First-principles data

## Mn4SnS8 (#166)
DFT-r2SCAN results
magnetic moment: 1.1 μB per atom

## CsMnGaF6 (Imma)
r²SCAN+U results
magnetic moment: 0.0 μB per atom

## Ba2GaSi (#38)
DFT-r2SCAN results
magnetic moment: 0.1 μB per atom

## Ba4LaMg5 (#123)
DFT-r2SCAN results
magnetic moment: 0.0 μB per atom

## V2MnGe (Ama2)
DFT-r2SCAN results
magnetic moment: 0.2 μB per atom

## Fe4AlGe (#12)
DFT-r2SCAN results
magnetic moment: 1.7 μB per atom

## LuVF7 (P21/m)
r²SCAN+U results
magnetic moment: 0.0 μB per atom

## Ba2Eu2BiAsO (#107)
r²SCAN+rVV10 results
magnetic moment: 2.0 μB per atom